Calculated properties

Compound & Theory & Activation energy (E$_a$) relative to the adsorbed reactant state [eV] \\
\hline
elementary step CH$_2$NH$_2$* + * → CH$_2$* + NH$_2$* on W(110) & RPBE//rev-vdW-DF2 & 0.77 \\